gaseous AuCl(SMe2) by PBE0-D3(BJ) -> electric dipole moment 8.33 D, HOMO energy level -7.05 eV, calculated E_gap (HOMO-LUMO) 6.21 eV, zero-point vibrational energy (ZPVE) 207.4 kJ/mol, S⦵(298 K) 385 J/(mol K), harmonic wavenumber of the most intense infrared absorption 1462 1/cm
gaseous CF2, name: difluorocarbene by ωB97M-V without VV10//ωB97X-D3(BJ) -> μ 0.57 D, static isotropic electronic polarizability α_iso 2.49 Å3
isolated neutral Br–Rb diatomic system, μ < 0 if Rb is δ−, lowest-energy electronic solution found by scalar-relativistic r2SCAN -> electric dipole moment at an internuclear distance of 1.3 Å -0.22 D, electric dipole moment at an internuclear distance of 1.4 Å -0.20 D, electric dipole moment at an internuclear distance of 1.5 Å -0.18 D, electric dipole moment at an internuclear distance of 1.6 Å 0.51 D, electric dipole moment at an internuclear distance of 1.8 Å 2.99 D, electric dipole moment at an internuclear distance of 2 Å 5.00 D
gaseous PdI by PBE0-D3(BJ) -> electric dipole moment 4.33 D, HOMO energy level -6.69 eV, calculated E_gap (HOMO-LUMO) 2.45 eV, zero-point vibrational energy (ZPVE) 1.3 kJ/mol, S⦵(298 K) 269 J/(mol K), harmonic wavenumber of the most intense infrared absorption 214 1/cm
gaseous Cu(CH3O)(acac), acac: acetylacetonate by ωB97X-D3(BJ) -> dipole moment μ 4.07 D
gaseous HCHO, name: formaldehyde by ωB97M-V without VV10//ωB97X-D3(BJ) -> μ 2.40 D
gaseous Bi(vinyl), name: vinylbismuth by ωB97M-V without VV10//ωB97X-D3(BJ) -> μ 0.05 D
gaseous ZnEt(vinyl), name: ethyl(vinyl)zinc by ωB97M-V without VV10//ωB97X-D3(BJ) -> μ 0.27 D
gaseous AlMe2(OPh), name: dimethyl(phenoxo)aluminium by ωB97M-V without VV10//ωB97X-D3(BJ) -> μ 1.39 D
gaseous W(CO)4, name: tetracarbonyltungsten by ωB97M-V without VV10//ωB97X-D3(BJ) -> μ 4.82 D
gaseous Zn2(C10H24N3O)2(Et)2 (C10H24N3O has SMILES CN(C)CC([O-])(CN(C)C)CN(C)C), from the crystal with space group P-1, 1 formula unit per primitive cell by rev-vdW-DF2 -> dipole moment μ 0.00 D, harmonic wavenumber of the lowest-frequency vibrational mode 22 1/cm, average zinc–oxygen bond length 2.045 Å, average zinc–carbon bond length 1.979 Å, average zinc–nitrogen bond length 2.230 Å
gaseous MoCl5(OSiMe3) by PBE0-D3(BJ) -> electric dipole moment 5.61 D, HOMO energy level -8.52 eV, calculated E_gap (HOMO-LUMO) 3.23 eV, zero-point vibrational energy (ZPVE) 320.9 kJ/mol, S⦵(298 K) 583 J/(mol K), harmonic wavenumber of the most intense infrared absorption 850 1/cm
gaseous Hf(NHSi(NH2)3)(CH3O)(MeCp)(CH3) by ωB97X-D3(BJ) -> dipole moment μ 1.97 D
gaseous In(allyl)2, name: bis(allyl)indium by ωB97M-V without VV10//ωB97X-D3(BJ) -> μ 0.60 D
gaseous ZrFCl3 by PBE0-D3(BJ) -> electric dipole moment 0.00 D, HOMO energy level -9.69 eV, calculated E_gap (HOMO-LUMO) 7.22 eV, zero-point vibrational energy (ZPVE) 15.1 kJ/mol, S⦵(298 K) 365 J/(mol K), harmonic wavenumber of the most intense infrared absorption 427 1/cm
gaseous [Mg(acac)2]2, acac: acetylacetonato by PBE0-D3(BJ) -> electric dipole moment 1.02 D, HOMO energy level -6.07 eV, calculated E_gap (HOMO-LUMO) 4.82 eV, zero-point vibrational energy (ZPVE) 1193.5 kJ/mol, S⦵(298 K) 900 J/(mol K), harmonic wavenumber of the most intense infrared absorption 1585 1/cm